First-principles data

Q: What does PBEsol give for the band of the Si-O stretch of OH bonded to Si (mixed with the motion of the slab's own bonds; the lower in wavenumber of 2 such; 2 modes per cell) at the reacting site after the step O-H* + SiMe2(NMe2)2 → O-SiMe2(NMe2)* + HNMe2 on (101)-oriented alpha-cristobalite SiO$_2$ with 4.9 Q3 Si-OH surface sites per nm² (supercell cross-section 1.6 nm²) (remark: the product may have lower forms)?
A: The average length of the bonds undergoing the stretching vibration is 1.638 Å.

Q: What does ωB97M-V//r2SCAN+rVV10 give for CF$_2$ on clean amorphous HfO$_2$ (adsorbed as the whole molecule, 0.84 per square nanometre) (remark: not checked against measurements; one small patch, and a learned potential made the glass; at best metastable, as a reacted form is lower in r2SCAN+rVV10)?
A: The E$_{ad}$ (negative values indicate attraction to the surface) is -2.12 eV.